Simulation summary

Q: What does PBEsol+DMFT give for HfTa$_5$Mn$_6$(0 1 0) [Cmmm] (t$_{film}$ = 12.9 Å)?
A: The largest lasting moment of a d shell in the paramagnet is 1.058 μB, the largest instantaneous moment of a d shell is 2.219 μB and the mass enhancement of the quasiparticles is 1.714.

Q: What does PBEsol+DMFT give for a sodium-on-silicon substitution (Na$_{Si}$) in Heusler-type trimanganese silicide (1 of 8 replaced)?
A: The largest lasting moment of a d shell in the paramagnet is 3.155 μB and the largest instantaneous moment of a d shell is 3.407 μB.

Task: estimate the PBEsol+DMFT result for VFe$_5$S$_8$ [Pm].
Answer: largest lasting moment of a d shell in the paramagnet 0.607 μB, largest instantaneous moment of a d shell 1.854 μB and mass enhancement of the quasiparticles 1.573

Q: What does PBEsol+DMFT give for arsenic incorporated on the selenium sublattice (As_Se) (next to 1 Cr, 3 Na and 2 Sc) in sodium scandium chromium selenide (Na₂ScCrSe₄) [No. 10] (site fraction 1/16)?
A: The largest lasting moment of a d shell in the paramagnet is 3.294 μB and the largest instantaneous moment of a d shell is 3.488 μB.

Q: What does PBEsol+DMFT give for ilmenite (iron(II) titanate)?
A: The largest lasting moment of a d shell in the paramagnet is 3.813 μB and the largest instantaneous moment of a d shell is 3.842 μB.

Q: What does PBEsol+DMFT give for a platinum-on-iron substitution (Pt$_{Fe}$) in L12 Fe$_3$Ga (x_Pt = 16.7%)?
A: The largest lasting moment of a d shell in the paramagnet is 2.059 μB and the largest instantaneous moment of a d shell is 2.472 μB.

Task: estimate the PBEsol+DMFT result for neutral tungsten on the germanium site (W$_{Ge}$) in ordered W$_{0.75}$Mo$_{0.25}$Ge$_{0.5}$Si$_{1.5}$ [C2/m] (supercell size: 36 atoms).
Answer: largest lasting moment of a d shell in the paramagnet 0.046 μB and largest instantaneous moment of a d shell 1.670 μB

Q: What does PBEsol+DMFT give for YNbAsO [P4/nmm]?
A: The largest lasting moment of a d shell in the paramagnet is 0.174 μB and the largest instantaneous moment of a d shell is 1.727 μB.

Q: What does PBEsol+DMFT give for ZrIrCo [Imma]?
A: The largest lasting moment of a d shell in the paramagnet is 0.313 μB, the largest instantaneous moment of a d shell is 1.512 μB and the mass enhancement of the quasiparticles is 1.309.

Task: estimate the PBEsol+DMFT result for a hafnium-on-titanium substitution (Hf$_{Ti}$) (site 2 of 4) in Ti$_4$CrCN$_4$ [R3m] (1 of 16 replaced).
Answer: largest lasting moment of a d shell in the paramagnet 2.485 μB and largest instantaneous moment of a d shell 2.807 μB

Task: estimate the PBEsol+DMFT result for O substituting for N in Fe7InN2 [Fm-3m] (1 in 8).
Answer: largest lasting moment of a d shell in the paramagnet 2.787 μB and largest instantaneous moment of a d shell 2.930 μB

Q: What does PBEsol+DMFT give for WCrO$_4$ [Cmmm] (remark: not the ground state)?
A: The largest lasting moment of a d shell in the paramagnet is 2.950 μB and the largest instantaneous moment of a d shell is 3.108 μB.

Q: What does PBEsol+DMFT give for ScFeIrRh(1 1 0) [F$\bar{4}$3m] (t$_{film}$ = 6.5 Å)?
A: The largest lasting moment of a d shell in the paramagnet is 2.832 μB and the largest instantaneous moment of a d shell is 2.986 μB.

Q: What does PBEsol+DMFT give for CoPtNi$_2$Al$_4$ [P4mm]?
A: The largest lasting moment of a d shell in the paramagnet is 0.286 μB, the largest instantaneous moment of a d shell is 1.318 μB and the mass enhancement of the quasiparticles is 1.336.

Task: estimate the PBEsol+DMFT result for Nb$_2$CrIr$_9$ [P4/mmm].
Answer: largest lasting moment of a d shell in the paramagnet 1.415 μB and largest instantaneous moment of a d shell 2.465 μB

Q: What does PBEsol+DMFT give for Ca2TiPd3Sb4 [P-4m2]?
A: The largest lasting moment of a d shell in the paramagnet is 0.424 μB and the largest instantaneous moment of a d shell is 1.678 μB.